{"formula": "trigonal Na2 Nb2 S1 Se3", "sg": "No. 156", "case": "neutral hydrogen interstitial defect (Hᵢ), 32-atom supercell, referenced to the pure elements", "xc": "LDA", "remark": "doubtful: it includes the strain energy of another functional's geometry", "formation energy [eV]": 0.33}
{"formula": "rhombohedral La1 Rb1 Se2", "sg": "No. 166", "case": "(112̄0) surface, thickness t = 8.8 Å", "xc": "GW (G0W0 from r2SCAN)", "calculated smallest direct gap [eV]": 4.335}
{"formula": "monoclinic Cd4 Mg1 Se2 Te3", "sg": "No. 8", "xc": "HISS", "calculated band gap [eV]": 1.94}
{"formula": "orthorhombic Na1 Ni1 O2", "sg": "No. 59", "case": "(100) surface, thickness t = 4.2 Å", "xc": "r2SCAN+rVV10", "largest spin moment on one atom [μB]": 1.552}
{"formula": "trigonal Au1 Co2 Cu3 Sn6", "sg": "No. 149", "case": "nickel at the cobalt position (NiCo) (next to 2 Cu and 6 Sn), 1 out of 6", "xc": "LDA", "remark": "doubtful: it includes the strain energy of another functional's geometry", "substitution energy [eV]": -0.23}
{"formula": "tetragonal Ni2 Sn1 Ti2", "sg": "No. 136", "case": "(100) surface, thickness t = 10.1 Å", "xc": "LDA", "work function [eV]": 3.94}
{"formula": "Mn1 Ni9 Pt2", "case": "thin (0001)-oriented layer, thickness ≈ 12 Å, indexed as {111} in the underlying cubic cell, Pd substituted for the outermost Ni", "xc": "PBEsol", "spin polarisation near the Fermi level [%]": -49.83, "largest spin moment on one atom [μB]": 3.603}
{"formula": "ZnCdGe2N4", "sg": "Pc", "xc": "r²SCAN", "calculated band gap [eV]": 1.82}